Simulation summary

At the DFT-r2SCAN level, Al3 Co1 Rh2(110) in #123 (8.3 Å thick) shows a DOS within ~0.2 eV of EF of 0.331 states/eV per atom, a spin polarization ratio near the Fermi energy of -20.84 % and a largest local magnetic moment (spin contribution) of 1.187 μB.
At the DFT-r2SCAN level, the (0001) surface plane of CaIrO3 (calcium iridate) in #148 (14.5 Å thick) shows a DOS within ~0.2 eV of EF of 0.294 states/eV per atom, a spin polarization ratio near the Fermi energy of -90.38 % and a largest local magnetic moment (spin contribution) of 0.557 μB.
At the DFT-HSE06 level, C1 Hf2 Ni1 in #63 shows a DOS within ~0.2 eV of EF of 0.298 states/eV per atom.
According to DFT-HSE06, ordered Ta0.5Nb0.5W0.5Mo1.5(100) in #11 (13.5 Å thick) (remark: doubtful) has a DOS within ~0.2 eV of EF of 0.504 states/eV per atom.